First-principles data

Task: estimate the HSE06 result for the Ga_Al–Zr_Al complex in AlN (charge 0, spin 1/2, about Cs symmetry, nucleus: N with 3 Al at 1.85 to 1.87 Å and 1 Zr at 2.14 Å, 2.14 Å from the atom with the most spin).
Answer: a_iso(¹⁴N) -0.34 MHz, ¹⁴N anisotropic hyperfine constant b (A∥ = a + 2b) 1.97 MHz, Voronoi atomic spin population ρ 0.052 electrons and p-projected spin magnetization within the atom's PAW sphere 0.011 electrons